Calculations on the intermediate of the SnF3-OSn(OH)3 + HCl reaction (SnO2 cluster model, Sn–O cleavage, in water) (3 further explicit waters, etchant at 1 mol/L, its parts already together, a path on which the metal first binds the new group; at this point: with the bond whole and a new group other than water on the metal) with ωB97M-V/SMD//B3LYP-D4 yield a Sn(central)–O(leaving) Wiberg index of 0.42, a q_IAO(central Sn) of 1.96 e, a q_IAO(leaving O) of -0.85 e and a Wiberg bond index of the newly formed Sn–Cl bond of 0.71. Calculations on an O atom (neighbours Zn at 1.92 Å (which has 4 O), Zn at 1.98 Å (4 O), Zn at 1.98 Å (4 O), Zn at 1.99 Å (4 O)) in amorphous In-Zn-O with In:Zn = 1:2 (defect-free cell from quench 7, reconstructed into a lower-energy geometry, 1 eV spectral smearing, energy scale anchored to the experimental peak of ZnO) with r²SCAN with half a core hole (remark: such values missed their lab check; a learned potential made the glass) yield a leading-edge position of the O K-edge XAS at σ_abs = 0.25 Mb of 531.95 eV, an O K-edge XAS intensity-weighted average energy (IWAE, 528–548 eV) of 539.14 eV, an E_peak (O K-edge XAS, peak 1 of 4) of 534.3 eV, an energy of the 2nd of 4 peaks in the O K-edge XANES of 537.7 eV, an oxygen K-edge NEXAFS peak position (3rd peak out of 4) of 542.6 eV and an oxygen K-edge absorption peak energy (4th of 4 peaks) of 546.5 eV. With r²SCAN on HSE06 geometries, we obtain for Mg on Al's site next to Mg on Al's site in wurtzite AlN (space group P63mc) (charge +1, spin 3/2, about C1 symmetry) a N↑ − N↓ summed over all Al atoms of -0.01 electrons, a N↑ − N↓ summed over all Mg atoms of 0.08 electrons and a N↑ − N↓ summed over all N atoms of 2.93 electrons. Calculations on an additional Cl atom in a-Ti35Al15N50 (in one cell, at the most stable site, with nearby atoms Al 2.30, Ti 2.59, Ti 2.60, Al 2.77 Å away, without zero-point energy) with r²SCAN (remark: not checked against measurements; a site's energy may be too low, if the glass itself settled; a cell of the glass isn't fully settled; a most stable site has a host atom moved to another place, and a lower one may have been missed; a learned potential made the glass) yield a solution energy E_s per dissolved atom at the energetically preferred site, from Cl2 gas of -2.11 eV. With ωB97M-V/SMD//B3LYP-D4, we obtain for the oxidation of the Si–Ge bond in SiH2(OH)-GeH3 (a cluster model of SiGe) by aqueous H2O2 in the presence of F⁻ (3 extra explicit H2O, preassociated etchant at 1 mol/L, multistep oxidation) (remark: this method missed its lab check) a Gibbs energy change ΔG for forming the prereaction complex from the separated reactants at 25 °C of 8.1 kJ mol⁻¹, a ΔG‡(TS1) vs. separated reactants (Si–O formation + H transfer, 25 °C) of 46.8 kJ mol⁻¹, a G_rel of the 1st intermediate (adduct, T = 25 °C, referenced to separated reactants) of 41.2 kJ mol⁻¹, a Gibbs energy ΔG at 25 °C of transition state 2 (2 hydrogen transfers) referenced to infinitely separated reactants of 51.9 kJ mol⁻¹, a Gibbs free energy of the second intermediate (adduct) relative to the separated reactants at 25 °C of 39.6 kJ mol⁻¹ and a ΔG of TS3 relative to separated reactants (Ge–O formation, Si–Ge and O–O scission, H transfer, 25 °C) of 68.2 kJ mol⁻¹. With PBE0-D3(BJ)//ωB97X-D3(BJ), we obtain for the gas-phase dissociative ionization e⁻ + Ta(NMe2)3 → Ta(NMe2)2 + NMe2⁺ (rearranged) + 2 e⁻ (remark: not checked against measurements) a thermochemical onset at 0 K of 9.53 eV. With LAK on r²SCAN geometries, we obtain for an O atom (bonded to 2 In, 1 Ga and 1 Zn; 2.92 Å from the defect) at an O vacancy (charge +2; the missing O was bonded to 1 In, 1 Ga and 1 Zn; nearest metals In at 2.2 Å, Ga at 2.3 Å, Zn at 2.4 Å, Zn at 3.2 Å and Zn at 3.3 Å) in non-crystalline In–Ga–Zn oxide with [In]:[Ga]:[Zn] = 1:1:2 (remark: such values missed their lab check; a learned potential made the glass) a C_Q(¹⁷O) of -2.87 MHz. Calculations on an O atom (bonded to 2 Ga; 3.24 Å from the defect) at an O vacancy holding one H (charge -1; as H on metal; the missing O was bonded to 1 In and 2 Ga; nearest metals Ga at 1.3 Å, Ga at 1.8 Å, In at 2.4 Å, Ga at 3.1 Å and Ga at 3.6 Å) in amorphous In-Ga-O with In:Ga = 1:5 with r²SCAN (remark: such values missed their lab check; a learned potential made the glass; the structure isn't a minimum in HSE06; it may ionize in a larger cell; metals trap two of the electrons, and in HSE06 such forms are almost never as stable as charge +1) yield a C_Q(¹⁷O) of -5.41 MHz and an asymmetry parameter η of the electric field gradient tensor of 0.57. With r²SCAN, we obtain for the C–Mg complex (C(O)–Mg(Hf)) in monoclinic HfO2 (space group P2_1/c) (q = -2, 3-fold coordinated O site, host O–Hf bond lengths 2.04–2.14 Å) (remark: such values missed their lab check) an initial-state ΔE_B(O 1s), defective minus perfect crystal, for a single atom 3.3 Å from the defect centre (lower signed value of 2 site types there) of -0.49 eV, an initial-state O 1s core-level shift (CLS, binding-energy scale) from pristine bulk for one atom in the shell 3.3 Å from the defect center, higher in value of the shell's 2 site classes of -0.38 eV, an O 1s XPS binding energy shift from the pristine host (initial-state approximation, one atom 3.5 Å away from the defect center) of -0.39 eV and an initial-state O 1s core-level shift (CLS) in binding energy vs. pristine bulk, mean over 2 atoms 3.8 Å from the defect centre of -0.77 eV. Calculations on the reaction H(g) → H(surface) on originally adsorbate-free β-Si3N4(10-10) following uptake of 6.0 H atoms nm⁻² (1.32 nm² supercell) with r²SCAN+rVV10 (remark: not checked against measurements; a rebuilt layer, which a real surface needn't reach) yield an average reaction energy from zero to this coverage of -3.97 eV. With PBEsol on r²SCAN geometries, we obtain for Zr replacing Si in TiSi (space group Pnma) (remark: not checked against measurements) a heat of solution of zirconium (references: bulk Zr and bulk Si) of 3.74 eV. With RPBE, we obtain for diffusion of the pair of substitutional Cl and a vacancy on Al sites along the coincidence interface of Al3Sc(111) with Si-terminated 3C-SiC(111) (matched at 4:13 surface cells, rotated by 13.9°, SiC strained by 4.1% and 4.1%) (remark: the same calculation in r2SCAN missed its lab check; an idealized interface) a defect segregation energy, E_seg, from the Al3Sc bulk to the boundary (negative for attraction) of -1.81 eV. With r²SCAN, we obtain for a free-standing 2.32 nm thick (0001) film of VSi2 (space group P6_222) (11-monolayer film, J ∥ [10-10], 300 K) (remark: not checked against measurements; magnetic here, unlike the bulk, perhaps spuriously) a ballistic electrical conductance per unit width with a rigid -0.2 eV shift of the Fermi level of 8.91 G₀/nm, a ballistic electrical conductance per unit width with a rigid -0.1 eV shift of the Fermi level of 8.27 G₀/nm, a ballistic electrical conductance per unit width with a rigid +0.1 eV shift of the Fermi level of 8.27 G₀/nm and a ballistic electrical conductance per unit width with a rigid +0.2 eV shift of the Fermi level of 8.85 G₀/nm. With HISS, we obtain for a Si3≡Si• dangling bond near the Al2O3/Si(001) interface (0.9 Å into the Si from interface 1, the upper (001) face of Si against Al2O3, total charge 0, reaction: Si-H + NH3 → Si-NH2 + H2) (remark: one path at one site in one model; an end point may not be fully relaxed; more than one step, with one saddle converged; the path dips below its start; not checked against measurements) a forward activation energy of 1.00 eV. With RPBE//rev-vdW-DF2, we obtain for the reaction Mo(CH2CHCH2)Cp(CO)2* → Mo(CH2CHCH)Cp(CO)2* + H* on Mo(110) precovered with 9.1 CO per nm² (supercell area of 1.75 nm²) (remark: any barrier to entering the layer is left out) a transition-state energy relative to the gas-phase reactant of 1.79 eV. Calculations on the etch step (*Ge)GeF3 + HF(g) → *GeH + GeF4(g) (HF breaking the last Ge-Ge back bond; once the site has reacted with 2 F2) on Ge(110) with a single fluorine atom chemisorbed on each first-layer germanium atom (cell area 1.36 nm²) with rev-vdW-DF2//r²SCAN+rVV10 (remark: not checked against measurements; may include the relief of strain in an etched pit; other bonds change too) yield a ΔE_rxn with reactants and products at infinite separation of -0.27 eV, a final-state energy relative to the separated reactants (products still adsorbed) of -0.57 eV and an energy required to desorb the volatile reaction product of 0.31 eV. Calculations on a pair of substitutional C atoms on adjacent top and bottom S sites in freestanding monolayer 2H-MoS2 with dielectric-dependent range-separated hybrid r²SCAN (remark: such values missed their lab check) yield a trap level E_t − E_v (+/0) of 0.24 eV, a trap depth E_c − E_t (+/0) of 2.52 eV, a (+1/0) transition level referenced to vacuum of -6.42 eV, a trap level E_t − E_v (0/-) of 1.35 eV, a trap depth E_c − E_t (0/-) of 1.40 eV and a (0/-1) transition level referenced to vacuum of -5.30 eV. With GGA-PBEsol, we obtain for a single Au adatom at a square-microfacet (A-type) step on the Ir(111) surface (remark: the same calculation in r2SCAN+rVV10 missed its lab check on barriers) a migration barrier on the upper terrace, by hopping of 0.178 eV, a step-edge diffusion barrier (hopping along the step's foot) of 0.557 eV, a hopping barrier for interlayer transport down the step, measured from the upper-edge site of 0.095 eV and a Schwoebel barrier for hopping over the step edge (descent saddle less terrace saddle) of -0.206 eV. Calculations on Ru(C5H5)2/RuAl(110) (clean surface) (molecular adsorption, coverage 1.00 nm⁻²) with vdW-DF2 (remark: partly dissociated, with a bond stretched by over 18%; at best metastable, as a reacted form is lower in r2SCAN+rVV10) yield a minimum Ru_ads–Ru_surf bond length of 2.52 Å. Calculations on an In atom (bonded to 5 O; 3.02 Å from the defect) at interstitial H (charge -1; as H on metal; nearest metals Zn at 1.7 Å, In at 2.1 Å, In at 3.0 Å, Zn at 3.3 Å and In at 3.9 Å) in amorphous In-Zn-O with In:Zn = 2:1 with r²SCAN (remark: such values missed their lab check, which had only other elements; a learned potential made the glass; usually not the lowest form at this charge) yield a ¹¹⁵In quadrupolar coupling constant C_Q of 272 MHz and an asymmetry parameter η of the electric field gradient tensor of 0.73. Calculations on interstitial Mn inside the layer in free-standing monolayer 2H-MoTe2 with rev-vdW-DF2 (remark: not checked against measurements) yield an E_f^0 referenced to α-manganese of 1.14 eV. With r²SCAN+rVV10, we obtain for the reaction Ta-O + CH3OH → Ta-OCH3 + H-O of one molecule with one Ta-O bond in Ta2O5 in the amorphous state (at the TS for cleavage of one typical Ta–O bond (length 1.84 Å, Ta–O–Ta angle 145°, Ta center bound to 6 O, departing O to 2 Ta)) (remark: a learned potential made the glass; other bonds change too; the attacked bond doesn't fully break; a higher saddle may lie on the way; the search may have missed a lower form) a Ta···O separation of the attacked centre and the leaving atom of 2.06 Å, a separation between the Ta under attack and the incoming molecule's O of 2.50 Å, a separation between the incoming molecule's O and the transferred H of 1.49 Å and an internuclear distance r from the migrating H to the leaving-group O of 1.02 Å. Calculations on Ti_Si at the Σ3 (112)[1-10] STGB in fluorite-type CoSi2 (GB solute coverage = 2.89 atoms nm⁻²) with r²SCAN + Landauer transport (remark: this method missed its lab check on pure metals' clean boundaries; may not be converged) yield an additional specific resistance due to the solute of -0.030 fΩ m², a RA product of 1.68 fΩ m², a mean probability of electron backscattering at the interface of 57.7 % and a Landauer conductance per unit cross-sectional area of 0.3435 ×10¹⁵ S/m². With r²SCAN, we obtain for the Li–Li complex (Li(Zn)–Li(Zn)) in InGaZnO4 (space group P2/m) (cation-ordered cell, M = 1 μB at charge -1, M = 0 μB at charge -2) (remark: the pair isn't bound at some charges; from an extrapolated curve; such values missed their lab check) a Franck–Condon shift d_FC in charge state -1, from the geometry of charge state -2 of 1.00 eV and a S_HR in charge state -1, from the geometry of charge state -2 of 41. Calculations on H-free amorphous silicon oxycarbide (9% C) with one extra Rh atom (defect charge -1, E_F at mid-gap, mean over cells (lowest-energy site in each)) with HSE06 on r²SCAN geometries (remark: not checked against measurements; the glass is a bond-switching model) yield a solution energy (atomic Rh reference) of -1.47 eV. With LC-ωPBE-D3(BJ)/SMD//B3LYP-D4, we obtain for the aqueous cleavage of the Si-C bond of SiF3-CH=CH2 (a cluster model of a low-k film, as made or after a plasma) by water (3 further explicit waters, in pure water, an alternative to the lowest path found, associative path) (remark: this method missed its lab check) an effective activation Gibbs energy at 25 °C (maximum rise above the lowest preceding minimum, reactants included) of 118.7 kJ mol⁻¹. With GGA-PBEsol, we obtain for the band of the antisymmetric stretch of H bonded to Ge and Si (one mode per cell) at the reacting site after the step Ge2H6(g) → Ge2H5* + H* (at neighbouring atoms of two dimers in one row (bare Si and bare Ge)) on (2×1) reconstruction of clean Si(001) (2.4 nm² surface cell) (remark: the product may have lower forms) a ν̃_harm of 1538 cm^-1. With r²SCAN on HSE06 geometries, we obtain for the B–F complex (B(C)–F(i)) in 4H-SiC (space group P6_3mc) (4H polytype, charge -1, spin 1/2, on the quasi-cubic site of C, about Cs symmetry, nucleus: Si with 1 F at 1.88 Å, 3 C at 1.88 to 1.94 Å and 1 B at 2.03 Å, 2.03 Å from the atom with the most spin, mean of 2 alike) (remark: this charge is never the stable one) a spin density integrated over the atom's Voronoi cell of 0.057 electrons. Calculations on vacancy-mediated migration of Ge in HfC (space group Fm-3m) (substitutional on the Hf site, paired with V_Hf) with PBEsol on r²SCAN geometries (remark: the same calculation in r2SCAN missed its lab check) yield an activation energy for diffusion with a frozen-in vacancy concentration of 3.03 eV. With HSE06, we obtain for Au replacing Zr in m-ZrO2 (charge +2, spin 1/2, about C1 symmetry, nucleus: Zr with 7 O at 2.03 to 2.28 Å, 2.17 Å from the atom with the most spin) (remark: the isotropic part is numerically unsure by about 3 MHz; the isotropic part lacks core polarization) an isotropic hyperfine parameter a for zirconium-91 of 12.0 MHz. Calculations on the etch step (*C)3CH + H2O(g) + H2O(g) → (*C)3C(OH) + H2(g) + H2O(g) (H2O replacing H, with a second H2O as the proton's relay) on diamond(111):H at one monolayer, one H bonded to each outermost C atom (cell area 0.88 nm²) with r²SCAN+rVV10 (remark: not checked against measurements) yield a ΔE_rxn with reactants and products at infinite separation of 0.82 eV. With GGA-PBEsol, we obtain for RuSi (space group Pm-3m) (uniaxial tension along [111] superimposed on a constant hydrostatic tensile stress of 2 GPa, other stress components relaxed, stress and strain relative to the hydrostatic state) a true stress at 1% tensile strain of 2.02 GPa, a true stress at 2.5% tensile strain of 5.09 GPa and a true stress at 5% tensile strain of 9.60 GPa.